Simulation summary

When a Zn atom (neighbours O at 1.95, 1.99, 2.04 and 2.09 Å; nearest metal Ga at 2.78 Å; 2.13 Å from the defect) at an O vacancy (charge +2; the missing O was bonded to 1 Ga and 3 Zn; nearest metals Zn at 2.1 Å, Zn at 2.6 Å, Zn at 2.7 Å, Ga at 2.9 Å and In at 3.5 Å) in amorphous-phase InGaZnO4 is calculated with HSE06 on r2SCAN geometries (remark: such values missed their lab check; a learned potential made the glass), the quadrupole coupling C_Q of ⁶⁷Zn is 22.4 MHz and the field-gradient asymmetry η is 0.31.
We ran r2SCAN with semicore states on a Zn atom (bonded to 4 O at 1.93 to 1.99 Å) in amorphous In-Ga-Zn-O (In:Ga:Zn = 1:1:4) (pristine, quenched model 2) (remark: such values missed their lab check; a learned potential made the glass) and found that its quadrupole coupling C_Q of ⁶⁷Zn is 10.7 MHz.
We ran r²SCAN on a Zn atom (bonded to 4 O; 3.80 Å from the defect) at an O vacancy (charge 0; the missing O was bonded to 1 In and 3 Zn; nearest metals In at 1.6 Å, Zn at 1.8 Å, Zn at 2.3 Å, Zn at 2.4 Å and Ga at 3.6 Å) in amorphous In-Ga-Zn-O (In:Ga:Zn = 1:1:2) (remark: such values missed their lab check; a learned potential made the glass) and found that its quadrupole coupling C_Q of ⁶⁷Zn is 27.0 MHz and its field-gradient asymmetry η is 0.72.
When a Zn atom (bonded to 4 O; 3.47 Å from the defect) at an O vacancy (charge +2; the missing O was bonded to 2 In and 2 Zn; nearest metals In at 1.6 Å, Zn at 2.8 Å, In at 2.8 Å, Zn at 3.2 Å and Zn at 3.2 Å) in amorphous In-Zn-O with In:Zn = 1:3 is calculated with LAK on r2SCAN geometries (remark: such values missed their lab check; a learned potential made the glass; includes a lasting rearrangement of the glass), the quadrupole coupling C_Q of ⁶⁷Zn is 9.2 MHz.
When a Zn atom (bonded to 4 O; 3.14 Å from the defect) at an O vacancy (charge 0; the missing O was bonded to 1 Ga and 3 Zn; nearest metals Zn at 1.5 Å, Ga at 1.7 Å, Zn at 2.0 Å, Zn at 3.1 Å and Zn at 3.2 Å) in amorphous Ga-Zn-O with Ga:Zn = 1:2 is calculated with HSE06 on r2SCAN geometries (remark: such values missed their lab check; a learned potential made the glass), the quadrupole coupling C_Q of ⁶⁷Zn is -28.4 MHz.
We ran r²SCAN on a Zn atom (bonded to 4 O at 1.88 to 2.08 Å) in amorphous Ga-Zn-O with Ga:Zn = 1:5 (pristine, quenched model 2) (remark: such values missed their lab check; a learned potential made the glass) and found that its quadrupole coupling C_Q of ⁶⁷Zn is 31.0 MHz and its field-gradient asymmetry η is 0.45.
We ran r²SCAN on a Zn atom (bonded to 4 O; 3.49 Å from the defect) at interstitial H (charge +1; as a hydroxyl; nearest metals Ga at 2.4 Å, Ga at 2.4 Å, Ga at 2.7 Å, Ga at 2.8 Å and Ga at 3.2 Å) in amorphous In-Ga-Zn oxide (In:Ga:Zn = 1:2:1) (remark: such values missed their lab check; a learned potential made the glass; includes a lasting rearrangement of the glass) and found that its quadrupole coupling C_Q of ⁶⁷Zn is 27.5 MHz and its field-gradient asymmetry η is 0.31.
We ran HSE06 on r2SCAN geometries on a Zn atom (bonded to 5 O at 1.97 to 2.10 Å) in amorphous In-Ga-Zn-O (In:Ga:Zn = 5:1:6) (pristine, quenched model 4) (remark: such values missed their lab check; a learned potential made the glass; the sign means little, as η is near 1) and found that its quadrupole coupling C_Q of ⁶⁷Zn is 21.5 MHz.
We ran LAK on r2SCAN geometries on a Zn atom (with a share of the trapped electrons; neighbours O at 1.92, 2.17 and 2.19 Å; nearest metal Ga at 2.45 Å; 1.56 Å from the defect) at an O vacancy (charge 0; the missing O was bonded to 1 Ga and 2 Zn; nearest metals Zn at 1.6 Å, Ga at 1.6 Å, Zn at 2.2 Å, Zn at 2.6 Å and Ga at 3.3 Å) in amorphous In-Ga-Zn-O (In:Ga:Zn = 1:3:6) (remark: such values missed their lab check; a learned potential made the glass) and found that its quadrupole coupling C_Q of ⁶⁷Zn is -28.6 MHz and its field-gradient asymmetry η is 0.83.
We ran LAK on r2SCAN geometries on a Zn atom (bonded to 3 O; to 4 O without the defect; 1.80 Å from the defect) at an O vacancy (charge 0; the missing O was bonded to 1 In, 1 Ga and 2 Zn; nearest metals In at 1.5 Å, Ga at 1.8 Å, Zn at 1.8 Å, Zn at 2.8 Å and Ga at 3.7 Å) in amorphous In-Ga-Zn oxide (In:Ga:Zn = 2:1:1) (remark: such values missed their lab check; a learned potential made the glass) and found that its quadrupole coupling C_Q of ⁶⁷Zn is -18.3 MHz.
When a Zn atom (bonded to 3 O; 2.44 Å from the defect) at interstitial H (charge -1; as a hydroxyl; nearest metals Zn at 2.3 Å, Zn at 2.4 Å, Zn at 2.4 Å, Zn at 2.5 Å and In at 2.8 Å) in amorphous In-Zn-O with In:Zn = 1:5 is calculated with r²SCAN (remark: such values missed their lab check; a learned potential made the glass; it may ionize in a larger cell; metals trap two of the electrons, and in HSE06 such forms are almost never as stable as charge +1), the quadrupole coupling C_Q of ⁶⁷Zn is 46.7 MHz and the field-gradient asymmetry η is 0.24.
We ran r2SCAN with semicore states on a Zn atom (bonded to 4 O at 1.92 to 2.12 Å) in amorphous In-Ga-Zn-O (In:Ga:Zn = 3:1:2) (pristine, quenched model 7) (remark: such values missed their lab check; a learned potential made the glass) and found that its quadrupole coupling C_Q of ⁶⁷Zn is -28.8 MHz.
When a Zn atom (bonded to 4 O at 1.91 to 2.03 Å) in amorphous In-Ga-Zn oxide (In:Ga:Zn = 1:3:2) (defect-free, quenched sample 7) is calculated with HSE06 on r2SCAN geometries (remark: such values missed their lab check; a learned potential made the glass), the quadrupole coupling C_Q of ⁶⁷Zn is -16.2 MHz.
We ran HSE06 on r2SCAN geometries on a Zn atom (bonded to 4 O; 3.05 Å from the defect) at interstitial H (charge -1; as H on metal; nearest metals Ga at 1.6 Å, Ga at 2.4 Å, Zn at 2.5 Å, Zn at 3.0 Å and In at 3.5 Å) in amorphous In-Ga-Zn-O (In:Ga:Zn = 2:2:1) (remark: such values missed their lab check; a learned potential made the glass; usually not the lowest form at this charge; includes a lasting rearrangement of the glass) and found that its quadrupole coupling C_Q of ⁶⁷Zn is 13.6 MHz.
We ran LAK on r2SCAN geometries on a Zn atom (bonded to 4 O; 3.88 Å from the defect) at an O vacancy (charge +2; the missing O was bonded to 3 In and 2 Zn; nearest metals Zn at 2.2 Å, In at 2.4 Å, In at 2.4 Å, Zn at 2.4 Å and In at 2.6 Å) in amorphous In-Zn-O with In:Zn = 1:2 (remark: such values missed their lab check; a learned potential made the glass) and found that its quadrupole coupling C_Q of ⁶⁷Zn is 23.3 MHz.
When a Zn atom (bonded to 4 O; 3.85 Å from the defect) at interstitial H (charge -1; as a hydroxyl; nearest metals In at 2.5 Å, In at 2.6 Å, In at 2.6 Å, In at 2.7 Å and Zn at 3.4 Å) in amorphous In-Ga-Zn-O (In:Ga:Zn = 5:1:3) is calculated with LAK on r2SCAN geometries (remark: such values missed their lab check; a learned potential made the glass; it may ionize in a larger cell; metals trap two of the electrons, and in HSE06 such forms are almost never as stable as charge +1; includes a lasting rearrangement of the glass), the quadrupole coupling C_Q of ⁶⁷Zn is -21.9 MHz.
When a Zn atom (bonded to 4 O at 1.91 to 2.12 Å) in amorphous In-Zn oxide (In:Zn = 2:1) (defect-free, quenched sample 1) is calculated with r²SCAN (remark: such values missed their lab check; a learned potential made the glass), the quadrupole coupling C_Q of ⁶⁷Zn is 21.1 MHz and the field-gradient asymmetry η is 0.66.
When a Zn atom (neighbours O at 1.90, 1.91 and 1.99 Å; nearest metal Zn at 2.94 Å; 2.82 Å from the defect) at interstitial H (charge +1; as a hydroxyl; nearest metals Zn at 2.4 Å, Ga at 2.6 Å, Ga at 2.6 Å, Zn at 2.8 Å and Zn at 2.8 Å) in amorphous Ga-Zn oxide (Ga:Zn = 5:1) is calculated with HSE06 on r2SCAN geometries (remark: such values missed their lab check; a learned potential made the glass), the quadrupole coupling C_Q of ⁶⁷Zn is 46.2 MHz and the field-gradient asymmetry η is 0.07.
We ran HSE06 on r2SCAN geometries on a Zn atom (with a share of the trapped electrons; neighbours O at 1.88 and 1.94 Å; nearest metal In at 2.60 Å; 4.47 Å from the defect) at interstitial H (charge -1; as a hydroxyl; nearest metals Zn at 2.5 Å, In at 2.8 Å, In at 2.8 Å, Ga at 3.0 Å and Ga at 3.1 Å) in amorphous In-Ga-Zn-O (In:Ga:Zn = 4:1:1) (remark: such values missed their lab check; a learned potential made the glass; it may ionize in a larger cell; metals trap two of the electrons, and in HSE06 such forms are almost never as stable as charge +1) and found that its quadrupole coupling C_Q of ⁶⁷Zn is 48.5 MHz and its field-gradient asymmetry η is 0.40.
We ran HSE06 on r2SCAN geometries on a Zn atom (bonded to 4 O; 2.89 Å from the defect) at interstitial H (charge +1; as a hydroxyl; nearest metals Zn at 2.5 Å, Zn at 2.6 Å, In at 2.8 Å, Zn at 2.9 Å and Zn at 3.0 Å) in amorphous In-Ga-Zn oxide (In:Ga:Zn = 2:1:2) (remark: such values missed their lab check; a learned potential made the glass) and found that its quadrupole coupling C_Q of ⁶⁷Zn is 25.5 MHz.
When a Zn atom (bonded to 4 O at 1.87 to 2.35 Å) in amorphous In-Ga-Zn oxide (In:Ga:Zn = 4:2:3) (defect-free, quenched sample 6) is calculated with LAK on r2SCAN geometries (remark: such values missed their lab check; a learned potential made the glass; the sign means little, as η is near 1), the quadrupole coupling C_Q of ⁶⁷Zn is -33.7 MHz.
When a Zn atom (bonded to 3 O; to 4 O without the defect; 2.79 Å from the defect) at an O vacancy (charge +2; the missing O was bonded to 2 In and 2 Zn; nearest metals In at 2.2 Å, In at 2.3 Å, Zn at 2.4 Å, Zn at 2.8 Å and Zn at 3.0 Å) in amorphous In-Ga-Zn-O (In:Ga:Zn = 3:1:1) is calculated with HSE06 on r2SCAN geometries (remark: such values missed their lab check; a learned potential made the glass), the quadrupole coupling C_Q of ⁶⁷Zn is 50.3 MHz.
We ran LAK on r2SCAN geometries on a Zn atom (bonded to 4 O; 3.97 Å from the defect) at interstitial H (charge -1; as H on metal; nearest metals In at 2.0 Å, In at 2.0 Å, Zn at 2.8 Å, In at 2.9 Å and In at 3.8 Å) in amorphous In-Zn-O with In:Zn = 1:1 (remark: such values missed their lab check; a learned potential made the glass; usually not the lowest form at this charge; the sign means little, as η is near 1) and found that its quadrupole coupling C_Q of ⁶⁷Zn is 21.5 MHz.